Simulation summary

With r²SCAN+rVV10, we obtain for ZnCuTmS₃ in R3m (remark: 4f moments left out) a net magnetization of 0.00 μ_B/atom.

With r2SCAN, we obtain for Cu4Zn3Ga in R-3m a formation energy per atom of -0.10 eV per atom.

Calculations on WTiO₄ in C2/m with r²SCAN+rVV10, from the Fermi surface yield a mean intraband plasma frequency of 0.77 eV.

With r2SCAN, we obtain for spinel nickel germanate (temperature: 300) a four-phonon scattering fraction for heat-carrying modes at 300 K from the Boltzmann transport equation with r2SCAN of 2.8 % and a cutoff MFP giving half of the total lattice thermal conductivity at 300 K by the BTE with the r2SCAN meta-GGA of 168.7 nm.

With Boltzmann equation in r²SCAN+rVV10, we obtain for BeGeN₂ in Pmc2₁ a proportion of κL due to wave-like phonon tunnelling at 300 K (Boltzmann equation, r2SCAN) of 0.00 %, a r2SCAN Boltzmann-transport lattice thermal conductivity anisotropy (highest/lowest direction) at 300 K of 1.93, a smallest eigenvalue of the κL tensor at 300 K (r2SCAN-BTE) of 69.71 W/m-K, an average relative linewidth ⟨Γ/ω⟩ at 300 K from the r2SCAN phonon Boltzmann equation of 0.20 % and a mean phonon thermal conductivity κph at 300 K calculated using r2SCAN with van der Waals corrections of 92.3 W/m-K.

With r2SCAN, we obtain for Ca2TaNbO4F2 in Pm a net magnetization of 0.00 μ_B/atom.

With strained cells' stresses (r²SCAN+rVV10), we obtain for Tl4Si2Te5Se in C2 a longitudinal elastic modulus (AMSET input) of 21 GPa.

With r²SCAN+rVV10, we obtain for NiCuAl2 in Fm-3m a net magnetization of 0.00 μ_B/atom.

Calculations on VO2 in P21/c with r2SCAN yield a maximum local magnetic moment of 1.03 μB, a magnetic polarization J of 0.40 T, a modulus of the electron spin polarization P(EF) of 100 % and an energy by which FM order is favored over the best competing order of 26 meV per magnetic atom.

With HSE06, we obtain for CaGaB₂O₆H in Pna2₁ a calculated direct gap Eg^dir of 6.22 eV.

Calculations on rock-salt TaC in Fm-3m with r²SCAN+rVV10, for the best-conducting or the mean polarisation (remark: above a zero of ε1 at 2.74 eV that is too damped to count) yield a lowest plasmon energy ħω_p (highest-conductivity or averaged polarization) of 11.87 eV.

With r²SCAN+U, we obtain for RhVO4 in Pnc2 a shear modulus G of 89 GPa and an E-modulus of 234 GPa.

Calculations on GeTa₈TeO₂₅ in I4̄ with a calculation of effective masses (r²SCAN on HSE06's structure, without spin-orbit coupling) yield an energy separation to the next band at the valence band maximum of 0.17 eV.

With r²SCAN+U, we obtain for Au₆Pt₃Co₇Mg₃Ag₇O₂₆ in R3 (temperature: 300, grain: 50) a r²SCAN+U Boltzmann transport lattice thermal conductivity κ_lat along [001] at 300 K of 14.88 W/m-K and a fraction of bulk lattice thermal conductivity retained at a grain size of 50 nm (300 K, r2SCAN+U) of 36 %.

With r2SCAN, we obtain for Be₄Ac₃YO₁₀ (1̄11) in P1 a γ_surf of 1.13 J m⁻².

With r2SCAN, we obtain for PdCa₃ (021) in Pnma a work function φ of 2.78 eV.

With r2SCAN, we obtain for ZnMgBaSb₂ in P3m1 a theoretical density of 5.08 g/cm^3, an energy relative to the most stable decomposition products of 30 meV atom⁻¹ and a cohesion energy of 2.84 eV per atom.

With r²SCAN+rVV10, we obtain for PbRbAt₃ (101̄7) in R3c (remark: perhaps lowered by a distortion) a γ_surf of 0.24 J m⁻².

Calculations on MoNb₂Se (001) in P4/nmm with PBEsol yield a work function φ of 3.96 eV.

With r2SCAN, we obtain for antimony trichloride in R3̄c a theoretical density of 3.31 g/cm^3 and an energy relative to the most stable decomposition products of 94 meV atom⁻¹. Experimentally, SbCl3 (orthorhombic, Pnma) has a density of 3.14 g/cm³ (298 K).

With r2SCAN, we obtain for AlSb₂O₆ in P4₂/mnm a calculated energy band gap of 0.00 eV.

Calculations on spinel Cu₂GeO₄ with r²SCAN+U yield a Λ50 (r2SCAN+U phonon BTE, 300 K) of 69.6 nm, a four-phonon contribution to the total scattering rate of heat-carrying phonons at 300 K (BTE, r2SCAN+U) of 11.3 % and a gain in phonon thermal conductivity at 300 K with a single isotope per element (r2SCAN with a Hubbard U) of 1.8 %.

Calculations on Ni₈CoFe₂ in C2/m with r2SCAN yield a maximum local magnetic moment of 3.07 μB, a magnetic polarization J of 1.30 T, a modulus of the electron spin polarization P(EF) of 65 % and an energy by which FM order is favored over the best competing order of 46 meV per magnetic atom.

Calculations on La2Sn2O7 in Fd-3m (temperature: 300) with Boltzmann equation in PET-MAD, on a structure that the potential relaxed and DFT didn't yield a κC/(κP + κC) at 300 K (phonon BTE, ML potential) of 8.00 %, a relative weight of the four-phonon channel in the scattering of phonons that carry heat, from MLIP-based Boltzmann transport at 300 K of 10.0 %, a thermal-conductivity-weighted median phonon mean free path at 300 K from the BTE with a machine-learning interatomic potential of 49.9 nm, a MLIP lattice thermal conductivity in the a direction at 300 K from the phonon BTE of 5.88 W/m-K, a lattice contribution to the thermal conductivity along b at 300 K (Boltzmann transport, ML interatomic potential) of 5.88 W/m-K and a c-axis κ_lat at 300 K from Boltzmann transport with a machine-learned force field of 5.88 W/m-K.

Calculations on Rh₂MnSc (101) in P4/mmm with r2SCAN yield a γ_surf of 2.00 J m⁻².

Calculations on SnZrTe₃ in Pnma with AMSET without the carriers' screening of phonons (r²SCAN's bands fitted to HSE06's, with spin-orbit coupling) yield a p-type carrier mobility at 600 K computed with AMSET of 12 cm² V⁻¹ s⁻¹, a p-type PF_max (AMSET, 600 K) of 9.6 μW/(cm K²), an AMSET thermopower at 600 K for 10¹⁹ cm⁻³ hole doping of 352 μV K⁻¹, a peak p-type ZT at 600 K with an assumed lattice thermal conductivity of 0.47, an AMSET-calculated p-type mobility at 600 K along the axis with the second-highest mobility of 2 cm² V⁻¹ s⁻¹ and a polar optical phonon scattering rate of holes in the pure crystal at 600 K of 184.0 per ps.

Calculations on BiLaTe₃ (011̄8) in R3m with r²SCAN+rVV10 yield a γ_surf of 0.44 J m⁻².

With r2SCAN, we obtain for GaSiSb (103) in P4₁2₁2 (remark: perhaps lowered by a distortion) a γ_surf of 0.79 J m⁻².

Calculations on Mg4RhCu in P4/nbm with revTPSS yield a formation energy per atom of -0.20 eV per atom.

Calculations on BiCaTe₄ in P3̄m1 (temperature: 600, bands: hse06, carriers: holes, doping: 19) with perturbation theory (r²SCAN) yield an optical dielectric constant (AMSET input) of 15.8.

Calculations on aluminum vanadate in C2/m with r²SCANh yield a net magnetization of 0.00 μ_B/atom.

Calculations on Nb₆MgO₁₆ in P1 with r2SCAN yield a calculated energy band gap of 3.06 eV.